Simulation summary

monoclinic ZrO2 [P21/c], Cl on O's site next to N on O's site, charge +3, spin 1/2, on the O site with 3 Zr at a mean 2.09 Å and the O site with 3 Zr at a mean 2.09 Å, about C1 symmetry, nucleus: Zr with 6 O at 2.07 to 2.34 Å and 1 N at 2.26 Å, 2.26 Å from the atom with the most spin by DD-PBE0 on HSE06 geometries (remark: the isotropic part is numerically unsure by about 3 MHz; the isotropic part lacks core polarization) → isotropic hyperfine parameter a for zirconium-91 6.38 MHz
HfZrO4 [Pc], C on O's site next to C on O's site, polar orthorhombic phase, Hf and Zr in alternate (001) planes, charge -1, spin 1/2, on the O site with 2 Hf and 2 Zr at a mean 2.19 Å and the O site with 2 Hf and 2 Zr at a mean 2.19 Å, about C1 symmetry, nucleus: Zr with 6 O at 2.04 to 2.76 Å and 2 C at 2.17 to 2.21 Å, 2.21 Å from the atom with the most spin by HSE (remark: hardly checked against measurements for such a metal; this charge is never the stable one; the isotropic part is numerically unsure by about 3 MHz; the isotropic part lacks core polarization) → isotropic hyperfine parameter a for zirconium-91 10.1 MHz